At the HLE17 level, Ga$_{Mn}$ in MnCrF$_5$ (C2/c, No. 15) (substituted fraction x = 1/4) shows a total spin magnetic moment of the cell of 27.98 Bohr magnetons and a highest spin moment of any atom of 4.697 Bohr magnetons.

At the GGA-PBEsol level, Pt$_{Ni}$ in Ni$_2$GeO$_4$ (I4$_1$/amd, No. 141) (substituted fraction x = 1/8) shows a total spin magnetic moment of the cell of 14 Bohr magnetons and a highest spin moment of any atom of 1.531 Bohr magnetons.

According to r2SCAN+rVV10, v$_{Cl}^{×}$ in KVCl$_6$ (F$\bar{4}$3m, No. 216) (cell size N$_{atoms}$ = 32) has a total spin magnetic moment of the cell of 1 Bohr magnetons and a highest spin moment of any atom of 0.712 Bohr magnetons.

According to LDA, Ca$_{In}$ in corundum-type In$_2$O$_3$ (substituted fraction x = 1/16) has a total spin magnetic moment of the cell of 1 Bohr magnetons and a highest spin moment of any atom of 0.070 Bohr magnetons.